DFT results

Within optB88-vdW//r2SCAN+rVV10, the reaction [C4H7O]* + HfCp2Me2 → Me* + [C4H7O]Hf(C5H5)2Me* (HfCp2Me2 = bis(cyclopentadienyl)dimethylhafnium) at a full inhibitor layer of butanal (bound by butanal → C4H7O* + ½ H2; 3.8 per nm²) on bare Ru(0001) (1.57 nm² cell) (remark: not checked against measurements) is found to have a transition-state level, with the zero of energy at the separated reactants of 0.10 eV, an energy barrier with respect to the adsorbed state of 0.96 eV and a reaction energy before product desorption, relative to the separated reactants of -0.98 eV.
Within rev-vdW-DF2//r2SCAN+rVV10, H2 adsorbed on TiN(111), with a full layer of O in the places of the next N, and H on one O in three, carrying the product of O-H* + Ru(dmbd)(CO)3 → O-Ru(CO)3(dmbd·H)* (0.93 nm² surface unit cell) (remark: not checked against measurements; includes a rearrangement of the surface) is found to have a molecular adsorption energy (negative if bound) of -0.25 eV.
The reaction MoO2Br2 → MoO2Br* + Br* at a full inhibitor layer of bis(dimethylamino)dimethylsilane (bound by SiMe2(NMe2)2 → SiC4H12N* + C2H6N*; 1.3 per nm²), less one molecule per cell, on clean W(110) surface (1.48 nm² surface unit cell) was studied in rev-vdW-DF2//r2SCAN+rVV10 (remark: not checked against measurements; other bonds change too), where its reaction energy before product desorption, relative to the separated reactants equals -4.71 eV.
Within r2SCAN+rVV10, the reaction Ru(chd)(CO)2* + H2 → RuH(CO)2(chd·H)* (and then RuC8H10O2 leaves to the gas) on non-crystalline Al2O3 (OH coverage 7.2 nm⁻²) carrying the Ru(chd)(CO)2* fragment of Ru(chd)(CO)3 → Ru(chd)(CO)2* + CO (1.11 nm² surface unit cell) (remark: not checked against measurements; one patch of a glass that a learned potential made; the path runs on past a lower product; the slab has a lower form) is found to have a reaction energy before product desorption, relative to the separated reactants of 0.50 eV, a reaction energy including product desorption, relative to the separated reactants of 1.50 eV and an energy of desorption of the volatile product of 1.00 eV.
(cyclopentadienyl)tris(dimethylamido)hafnium adsorbed on a full inhibitor layer of trimethoxy(phenyl)silane (bound by SiPh(OMe)3 + H* → SiC8H11O2* + CH4O; 2.5 per nm²) on amorphous HfO2 surface bearing 6.7 OH groups per nm² (1.19 nm² surface unit cell) was studied in optB88-vdW//r2SCAN+rVV10 (remark: not checked against measurements; one patch of a glass that a learned potential made), where its molecular adsorption energy (negative if bound) equals -1.06 eV.
The reaction O-H* + MoCl5 → O-MoCl4* + HCl on α-cristobalite SiO2(101) with 4.9 single silanols per nm² (1.63 nm² cell, gas at 10 Pa) was studied in transition-state theory on rev-vdW-DF2//r2SCAN+rVV10 (remark: this method missed its lab check on sticking probabilities; a lower path may exist; a proton moves first, over the path's highest saddle), where its log10 of the probability of reaction per gas-surface collision at 250 °C equals -3.7.
The reaction N-H* + MoO2Cl2 → N-MoO2Cl* + HCl at a full inhibitor layer of octylphosphonic acid (bound by OctPO3H2 + NH2* → PC8H18O3* + NH3; 4.3 per nm²) on amorphous Si3N4 film surface with NH2 and NH site densities of 4.3 and 4.3 nm⁻², respectively (surface cell area 1.16 nm², p = 10 Pa) was studied in transition-state theory on rev-vdW-DF2//r2SCAN+rVV10 (remark: not checked against measurements; from a constrained structure, not a true saddle; its edge-sharing tetrahedra may be unusually reactive; one patch of a glass that a learned potential made; other bonds change too; the slab has a lower form; the true top may be higher; with estimated vibrations), where its log10 of the net rate per site in s⁻¹ at 250 °C, ignoring competing reactions equals -17.0, its log10 of the net rate per site in s⁻¹ at 400 °C, ignoring competing reactions equals -13.3 and its log10 of the net rate per site in s⁻¹ at 550 °C, ignoring competing reactions equals -10.9.
The reaction Mo(cht)(CO)2* + H2 → Mo(cht)(CO)2(H2) (which leaves the surface) on AlN(0001), with NH2 on three in four of the top Al atoms and NH3 on the rest, carrying the product of Mo(cht)(CO)3 → Mo(cht)(CO)2* + CO (surface cell area 1.00 nm², p = 10 Pa) was studied in transition-state theory on HSE06-D3(BJ)//r2SCAN+rVV10 (remark: not checked against measurements; a higher saddle may lie on the way; an unconfirmed saddle; the polar slab has an unscreened field), where its log10 of the net rate per site in s⁻¹ at 150 °C, ignoring competing reactions equals -3.6, its log10 of the net rate per site in s⁻¹ at 250 °C, ignoring competing reactions equals -2.1, its log10 of the net rate per site in s⁻¹ at 350 °C, ignoring competing reactions equals -1.1 and its log10 of the net rate per site in s⁻¹ at 450 °C, ignoring competing reactions equals -0.4.
Within transition-state theory on rev-vdW-DF2//r2SCAN+rVV10, the reaction [C8H17O3P]H* + HfCl4 → [C8H17O3P]HfCl3* + HCl at a full inhibitor layer of octylphosphonic acid (bound by OctPO3H2 → PC8H18O3* + ½ H2; 5.4 per nm²), less one molecule per cell, on clean Cu(111) surface (surface cell area 1.48 nm², p = 10 Pa) (remark: not checked against measurements; from a constrained structure, not a true saddle; the reference layer relaxed to a lower form; the separated products may be too high; the top may be a constrained point on the way into the layer; with estimated vibrations) is found to have a log10 of the net rate per site in s⁻¹ at 150 °C, ignoring competing reactions of -13.1, a log10 of the net rate per site in s⁻¹ at 250 °C, ignoring competing reactions of -10.4 and a log10 of the net rate per site in s⁻¹ at 350 °C, ignoring competing reactions of -8.7.
Within transition-state theory on rev-vdW-DF2//r2SCAN+rVV10, the reaction Mo(CO)6 → Mo(CO)5* + CO* at a full inhibitor layer of N,N-dimethylaniline (bound by PhNMe2 → C8H10N* + ½ H2; 2.0 per nm²), less one molecule per cell, on bare Mo(110) (1.54 nm² cell, gas at 10 Pa) (remark: not checked against measurements; an unconfirmed saddle; with estimated vibrations) is found to have an Arrhenius activation energy Ea with the adsorbed state as initial state, T = 250 °C of 0.37 eV, a log10 of the surface reaction rate constant relative to the adsorbed state, k in s⁻¹, T = 250 °C of 9.5, a base-10 logarithm of the reverse rate coefficient in s⁻¹ at 250 °C of 7.2 and a log10 of the one-way (forward) rate per site in s⁻¹ at 250 °C, with no reverse reaction of 4.2.
Within transition-state theory on optB88-vdW//r2SCAN+rVV10 (no better than guessing on published processes), the initial uptake of (tert-butyl)phosphine with no inhibitor on clean germanium (100) with p(2×2) buckled dimers versus amorphous SiO2 with OH groups at a density of 4.1 nm⁻² (at 10 Pa precursor) (remark: r2SCAN+rVV10 missed its lab check on sticking probabilities; first steps on ideal surfaces, not a film's selectivity; one patch of a glass that a learned potential made; the limits are for a further step that takes 1 s or no time; the slab has a lower form; this approach missed its lab check on selectivity; uptake on SiO2 may be too low; uptake on bare Ge may be too low) is found to have a lower bound on log10 of the ratio of the uptake rate on bare Ge to that on SiO2 at 400 °C of 10.4, a lower bound on log10 of the ratio of the uptake rate on bare Ge to that on SiO2 at 500 °C of 7.5, a lower bound on log10 of the ratio of the uptake rate on bare Ge to that on SiO2 at 600 °C of 7.3, an upper limit on the base-10 logarithm of the ratio of precursor uptake rates on bare germanium versus SiO2 at 400 °C of 17.0, an upper limit on the base-10 logarithm of the ratio of precursor uptake rates on bare germanium versus SiO2 at 500 °C of 14.9 and an upper limit on the base-10 logarithm of the ratio of precursor uptake rates on bare germanium versus SiO2 at 600 °C of 13.3.